Calculated properties

Hf4 Pt1 S8 Se2 (space group Cm, no. 8), freestanding sheet, 2-layer stack
functional: PBE+D3(BJ)
cleaving energy: 0.4 J/m^2

Ge2AsP (space group Cm), sheet, 2 layers
functional: MACE-MPA-0+D3(BJ) (machine-learned potential)
cleaving energy: 0.5 J/m^2